Ti3CrIn2C2 (P3m1) | r2SCAN meta-GGA | mean ε2 over 800–2500 nm (interband only, no Drude term): 26
HfSb2 (P4/nmm) | r2SCAN meta-GGA | ε″ (interband, 0.5 eV): 20 | ε″ (interband, 0.75 eV): 14 | ε″ (interband, 1 eV): 14 | ε″ (interband, 1.25 eV): 14 | ε″ (interband, 1.5 eV): 20 | ε″ (interband, 2 eV): 29
orthorhombic Lu2LiNaF8 (Cmcm) | r2SCAN meta-GGA | electron effective mass: 0.60 m₀
monoclinic H2Cl6Se (C2/c) | r2SCAN+rVV10 | nearest-neighbour H–Cl distance: 1.30 Å | nearest-neighbour Se–Cl distance: 2.19 Å
CaZnPI (R-3m) | r2SCAN + SOC | spin-orbit splitting energy Δ0 of the valence band: 0.17 eV | energy separation of the spin-split valence bands: 0.00 meV | valence-band spin-splitting constant: 0.00 eV Å | CB spin splitting: 0.00 meV | spin-splitting coefficient α for conduction electrons: 0.00 eV Å
monoclinic Mo8W2Ta (C2/m) | r2SCAN meta-GGA | real part of the dielectric function at 633 nm: -0.54 | imaginary part of the relative permittivity at 633 nm: 30
Sr2CuAs2 (C2/m) | HSE06 hybrid DFT | theoretical Eg^dir: 0.48 eV | bandgap calculated with spin–orbit coupling (SOC): 0.31 eV | theoretical smallest direct gap including spin–orbit coupling (SOC): 0.48 eV
Ti2Ni2Pd (P4/mbm) | r2SCAN meta-GGA | avg. Bader charge (Ti): 1.44 e | avg. Bader charge (Ni): -1.02 e | avg. Bader charge (Pd): -0.83 e